First-principles data

Mg3Hg2Be5F20 (I41/amd, no. 141) was studied in r²SCAN, where its net magnetization equals 0.00 μB/atom. TaRh4Zn2 (Cmmm, no. 65) was studied in r²SCAN, where its bulk modulus equals 195 GPa. Bi2CrO4(SeO4)2 (C2/c, no. 15) was studied in r²SCAN+rVV10, where its shear modulus G equals 14 GPa and its tensile modulus equals 34 GPa. Within B3LYP, Au17InAl18S36 (Amm2) is found to have a volume per atom of 20.5 Å^3/atom. Within DD-RSH-CAM, CO2 (R-3m) is found to have a calculated energy by which the lowest direct gap exceeds the band gap with the DD-RSH-CAM functional of 1.02 eV. Ba2La2Bi3 (R-3m) was studied in r²SCAN+rVV10 (remark: the magnetic order is undecided), where its maximum local moment m_max equals 0.05 Bohr magnetons, its spontaneous magnetization equals 0.03 T and its absolute spin polarisation at the Fermi level equals 0.00 %. YPd3Pt2 (P6/mmm, no. 191) was studied in r²SCAN, where its net magnetization equals 0.00 μB/atom. Within r²SCAN, KBaRhMoO6 (F-43m, no. 216) is found to have a ΔE_f of -2.11 eV/atom. PaPo2 (P-3m1) was studied in r²SCAN+D4, where its calculated density equals 8.68 g/cm³ and its decomposition energy (negative if stable) equals 29 meV per atom. Ca2AlV2O9 (P21/m, no. 11) was studied in r²SCAN+U, where its bulk modulus equals 73 GPa. Within HSE06, Ruddlesden–Popper Ba3Sn2O7 is found to have a calculated smallest direct gap of 3.95 eV, a calculated electronic band gap E_g with SOC included of 3.61 eV, a calculated density of 6.86 g/cm³ and a decomposition energy (negative if stable) of -1 meV per atom. Within r²SCAN+rVV10, the (110) surface of MgIr (Pm-3m) is found to have a work function Φ of 4.15 eV. Li2SrAl2O2N2 (P42/m) was studied in r²SCAN+rVV10, where its volume per atom equals 11.0 Å^3/atom. A F dopant on an O site (F_O) in LaW2AsO9 (C2/c, no. 15) was studied in the study of a defect in HSE06 (on r²SCAN's structures), where its HSE06 dopant donor ionization energy E_C − E_D equals 1.64 eV, its HSE06 defect acceptor level above the VBM equals 3.44 eV and its depth of the deepest CTL from the closest band edge (HSE06 hybrid functional) equals 1.64 eV. Within r²SCAN, Ta3Ru (P4/mmm, no. 123) is found to have a bulk modulus of 241 GPa. The (010) surface of Ni2GaSn (Pmn21, no. 31) was studied in r²SCAN (remark: on (010), nearest to Ni), where its dissociative adsorption barrier of gas-phase H2 (r2SCAN) equals 0.3 eV. Within r²SCAN+rVV10, Nb3Se8Br4 (P-1) (metal: Li, role: cathode) is found to have a V_avg (vs. Li, lower cutoff 1.5 V) of 2.29 V, a capacity for lithium uptake on discharge to 1.5 V of 240 mAh/g and a ΔV/V_0 after Li uptake to a lower cutoff of 1.5 V of 22 %. Within r²SCAN+rVV10, AcTe3 (P21/m) is found to have a net magnetization of 0.00 μB/atom. MgPd6O8 (Fm-3m) was studied in r²SCAN, where its shear modulus G equals 25 GPa and its tensile modulus equals 72 GPa. Within r²SCAN+rVV10, GdCu8Cd3GaGe3Te4Se12 (Pm, no. 6) (remark: the magnetic order is undecided) is found to have a net magnetization of 0.22 μB/atom. Cr5B4 (P42/mmc, no. 131) was studied in PBEsol, where its volume per atom equals 8.5 Å^3/atom. Au4Ge3P5 (P1, no. 1) was studied in r²SCAN, where its bulk modulus equals 91 GPa. NaCaBiWO6 (Pna21, no. 33) was studied in r²SCAN, where its shear modulus G equals 22 GPa and its tensile modulus equals 56 GPa. The (0001) surface of MgNiO3 (R-3, no. 148) (atoms: as cut) was studied in r²SCAN+rVV10, where its ionization energy (IE) calculated with a semilocal XC functional equals 2.86 eV and its electron affinity (semilocal DFT) equals 1.23 eV.